CsKTeCl4I2 (I-4m2)
functional: DFT (LDA)
remark: doubtful: it includes the strain energy of another functional's geometry
energy relative to the composition-weighted average of Cs2TeCl4I2 and K2TeCl4I2 in their I4/mmm forms: 4.705 meV atom⁻¹